DFT results

Formula & Space group & System & Method & Remark & Result \\
\hline
(101) face of α-cristobalite (SiO2) bearing 4.9 single silanols (≡Si–OH) per square nanometre & - & reaction Zr-O-H* + Zr(NMe2)4 → Zr-O-Zr(NMe2)3* + HNMe2 (next cycle's ligand exchange; following O-H* + ZrCl4 → O-ZrCl3* + HCl and then O-ZrCl3* + H2O → O-ZrCl2(OH)* + HCl and then O-ZrCl2(OH)* + H2O → O-ZrCl(OH)2* + HCl and then O-ZrCl(OH)2* + H2O → O-Zr(OH)3* + HCl; the grafted Zr is bonded to one O and one OH of the surface), 1.63 nm² supercell & r²SCAN+rVV10 & charges from the smooth valence density & Bader charge of the reacting Zr atom at the transition state 2.43 e; Bader charge of the reacting N atom at the transition state -1.30 e \\
N2H4* → 2 NH2* on PF3-precovered Rh(111) (3.0 PF3/nm²) & - & surface cell area 1.01 nm² & r²SCAN+rVV10//rev-vdW-DF2 & the same calculation in rev-vdW-DF2 missed its lab check on clean surfaces' barriers; any barrier to entering the layer is left out; the slab's lower magnetic state isn't used & energy of the transition state relative to the gas-phase reactant -1.39 eV \\
rhodium interstitial in hydrogenated SiCN glass, 21 at.% hydrogen & - & charge +2, Fermi level at the gap centre, ⟨lowest-energy site⟩ averaged over the simulation cells & HSE06 on r²SCAN geometries & not checked against measurements; the glass is a bond-switching model; the guest binds to a flaw of the glass in some cells; the glass settled further in some cells; charge or spin leaves the guest in some cells; an electronic state is unsure & solution energy (against a free Rh atom) -2.31 eV \\
interstitial Si near the interface of SiO2 on Si(001) (model 3) & - & d = 5.4 Å into Si from interface 1, 4-fold Si coordination for q = +2, 4-fold for q = -1 & DFT-HSE06 & one site in one model; the defect moves or rebonds away from this site; its depth differs with its charge; this method missed its lab check; includes rebonding & mass-weighted displacement ΔQ between the charge states (+2/0) 22.3 amu^½ Å \\
Ir(acac)3* -> Ir(acac)2* + acac* on Ir(111), CO precoverage 3.7 per nm² & - & 1.61 nm² cell, acac: acetylacetonate & optB88-vdW//rev-vdW-DF2 & the same calculation in rev-vdW-DF2 missed its lab check on clean surfaces' barriers; any barrier to entering the layer is left out; DFT didn't follow the whole path & energy of the transition state relative to the gas-phase reactant -0.41 eV \\
Zr-O bond breaking by HF(aq) in ZrO2 modeled as a Zr(OH)3-OZr(OH)3 cluster & - & alternative path (not the lowest found) with the incoming ligand adding to the metal first, 2 extra explicit waters, 1 M etchant & ωB97M-V/SMD//B3LYP-D4 & this method missed its lab check; the metal has fewer neighbors than in many solids, so may react far more easily than its film; the metal may hold too few waters; ωB97M-V's barriers on metals are below measured ones; forms with a further bridge, which can be much lower, were left out & Gibbs energy barrier at 25 °C (largest rise from the reactants or any minimum reached first) 51.8 kJ/mol \\
parallel-stacked MgBr2 (top)/SnSe2 (bottom) bilayer in the AbC AbC configuration & - & site order bottom to top, uppercase = anion, coherently strained layers & HSE06 on r²SCAN+rVV10 geometries & not checked against measurements & theoretical band gap 1.49 eV \\
the aqueous cleavage of the Si-O bond of Si(CH3)(OH)2-OSi(OH)3 (a cluster model of a low-k organosilicate) by water (helped by NH3) & - & 3 further explicit waters, etchant at 1 mol/L, associative path & ωB97M-V/C-PCM//B3LYP-D4 & this method missed its lab check & Gibbs energy barrier at 25 °C (largest rise from the reactants or any minimum reached first) 79.2 kJ/mol; log10 of the Eyring rate per bond in s⁻¹ (25 °C, 1 mol/L of etchant) -1.1 \\
bare Ge(100) in the p(2×2) buckled-dimer reconstruction & - & C atom (bonded to H, C and N; C-C 1.36 Å, C-N 1.38 Å) of intact adsorbed pyrrole, areal coverage of 0.78 per square nanometer & HSE06 ΔSCF on r²SCAN+rVV10 geometries & less sure, as electrons probably drifted into a level that the hole pulls down & core-level C 1s binding energy (from the vacuum level of the adsorbate-free surface, calibrated to one measured line) 290.42 eV \\
the gas-phase protolysis Mo(NH2)Cl3 + NH3 → Mo(NH2)2Cl2 + HCl & - & - & ωB97X-D3(BJ) & - & Mo-Cl distance (reacting bond in the first reactant) 2.25 Å; Mo-Cl Mayer bond order (reacting bond in the first reactant) 1.11; Hirshfeld charge on the Mo in the first reactant 0.65 e; H-N distance (reacting bond in the second reactant) 1.01 Å; H-N Mayer bond order (reacting bond in the second reactant) 1.00 \\
(2×1)-reconstructed Si(100) surface with each dimer atom capped by a single F & - & etch step (*Si)2(*SiF)SiF + Cl2(g) → (*Si)2SiClF + *SiClF (Cl2 breaking the Si-Si dimer bond), 1.18 nm² surface cell & r²SCAN+rVV10 & - & change in the cell's outward dipole (at the transition state, from the surface before the step) -0.04 e Å \\
V_In with 3 added H near the a-HfO2/a-In2O3 interface & - & 3.0 Å into the a-In2O3 from interface 1 & DFT-HSE06 & one site in one model; includes a wider rearrangement of the stack; an unsure charge correction; not checked against measurements & binding energy (positive if bound) relative to 3 separate atoms of interstitial H 4.9 Å into the amorphous In2O3 (Fermi level at the VBM of amorphous In2O3) 0.10 eV; binding energy (positive if bound) relative to 3 separate atoms of interstitial H 4.9 Å into the amorphous In2O3 (Fermi level at mid-gap of amorphous In2O3) -0.10 eV \\
SiH3SiH2SiH2 adsorbed on Cl-precovered (9.2 nm⁻²) Si-terminated TaSi2(10-12) & - & surface cell area 1.53 nm² & RPBE//rev-vdW-DF2 & the same calculation in rev-vdW-DF2 missed its lab check on clean surfaces; the surface itself rearranges; the layer rearranges into a higher form than its reference, and a lower one may exist; the layer has a lower arrangement that the search missed; may include a further rebuilding of the surface; the layer is metastable & formation energy (against SiH4(g) and H2(g)) 2.33 eV \\
reaction Si3H8* → SiH3SiH2* + SiH3* on Si-terminated IrSi(011) (axes b < a < c) precovered with 2.5 CH2CHCH2 per nm² & - & surface cell area 1.57 nm² & harmonic transition-state theory on r²SCAN+rVV10//rev-vdW-DF2 & the same calculation in rev-vdW-DF2 missed its lab check on clean surfaces' barriers; it may split as it lands; the layer rearranges into a higher form than its reference, and a lower one may exist; the path may rise further; only an estimate, as no saddle converged; further bonds break past the saddle & log10 of the forward rate constant in s⁻¹ (200 °C) 4.6; log10 of the forward rate constant in s⁻¹ (300 °C) 5.8; log10 of the forward rate constant in s⁻¹ (400 °C) 6.7 \\
Ta4N3 & I4/mmm, #139 & iridium interstitial migration, vacancy-ordered rock-salt structure & RPBE on r²SCAN geometries & not checked against measurements & migration barrier (within the (001) plane) 3.07 eV; upper bound on the migration barrier (in all three dimensions) 4.52 eV; solution energy at the highest saddle (against bulk Ir) 8.07 eV \\
the reaction SiF4* → SiF3* + F* on Ru/Si-terminated CsCl-type RuSi(110) precovered with 14.4 Si per nm² & - & 0.97 nm² cell & rev-vdW-DF2 & - & Si-F distance in the transition state (breaking bond) 1.79 Å; magnitude of the transition state's imaginary frequency (rigid slab) 52 cm-1; net Bader charge on the adsorbate in the transition state -0.58 e; zero-point correction to the forward barrier -0.04 eV \\
β-Si3N4(0001) functionalized with NH2 at 6.0/nm² and NH at 6.0/nm² & - & band of the bend of CH bonded to two C and Ru (mixed with the C-C stretch of CH bonded to two C and Ru; the 3rd highest in wavenumber of 4 such; 3 modes per cell) at the reacting site after the step N-H* + Ru(EtCp)(dmpd) → N-Ru(EtCp)* + Hdmpd (dmpd = 2,4-dimethylpentadienyl), cell area 1.5 nm² & DFT-PBEsol & not checked against measurements; the product may have lower forms & infrared intensity (per cell, field normal to the surface) 31 km/mol \\
fluorinated h-La2O3(0001) with F, rearranged, at 6.7 adsorbed HF per nm² & - & removal of one surface atom as H2O(g), 1.20 nm² surface cell & RPBE//r²SCAN+rVV10 & not checked against measurements; a rebuilt layer, which a real surface needn't reach; an upper bound & removal energy (at the easiest site found, with any ligands taken from the surface) 0.52 eV \\
α-AlF3(01-12) plus one AlF3 unit & - & ligand transfer F* + AlCl(CH3)2 → CH3* + AlFCl(CH3), which hands CH3 to the added Al atom (originally bonded to 5 F; already with 1 CH3 in place of as many F), 1.92 nm² surface cell & ωB97M-V//r²SCAN+rVV10 & not checked against measurements & adsorption energy before reaction (negative if bound) -2.19 eV; reaction energy (from the separated reactants to the separated products) 0.42 eV; reaction energy (from the separated reactants to the adsorbed products, before desorption) -2.51 eV; desorption energy of the gaseous product 2.94 eV \\
hydroxylated monoclinic ZrO2(-111), with 4.5 bridging OH per nm² & - & ordered monolayer of the aminosilane C10H17NSi (O-H* + R-SiMe2(NMe2) → O-SiMe2R* + HNMe2, R = phenyl), 2.25 molecules per nm², 1 per cell & BEEF-vdW on rev-vdW-DF2 geometries & this kind of calculation missed its lab check; such changes were mostly too negative & change in work function on coating (the step in the vacuum level, with no band bending) -0.45 eV \\
an extra Zn atom in amorphous Y2O3 & - & charge 0, mean over cells' lowest sites & DFT-r2SCAN & a learned potential made the glass & Bader charge of Zn 0.12 e; net spin moment 0.0 μB \\
bare Co(0001) & - & surface Co atom (bonded to 9 Co, and to N of the adsorbate; 0.3 Å above the adsorbate-free surface's top heavy atom) beside intact adsorbed NEt3, coverage 1.19 per nm² & r²SCAN on r²SCAN+rVV10 geometries & - & Bader charge of Co (ground state) 0.16 e; Bader charge of Co (with the core hole, counting its charge) 0.05 e; local spin moment of Co (ground state) 1.89 μB; local spin moment of Co (with the core hole) 0.58 μB \\
bare wurtzite ZnO(10-10) & - & F atom (in F4W; bonded to W; one of 3 alike) of the adsorbed product of the step WF5* → WF4* + F* (earlier: WF6 dissociates at its bond to F), coverage 0.75 per nm² & r²SCAN+rVV10 & the product may have lower forms & bond length F-W 1.87 Å; height above the adsorbate-free surface's top heavy atom 1.8 Å \\
amorphous In-Ga-Zn oxide (In:Ga:Zn = 3:2:1) & - & O atom (neighbours Ga at 1.86 Å (which has 4 O), In at 2.14 Å (5 O), In at 2.17 Å (5 O); 2.06 Å from the defect) at an O vacancy (charge +2; the missing O was bonded to 3 In; nearest metals In at 2.0 Å, In at 2.3 Å, In at 2.4 Å, Ga at 3.1 Å and Ga at 3.4 Å) & r²SCAN ΔSCF & not checked against measurements; a learned potential made the glass; without the cell's charged background, about 0.2 eV higher per unit of positive charge & core-level O 1s binding-energy shift (relative to its element's mean in the defect-free film) 0.72 eV \\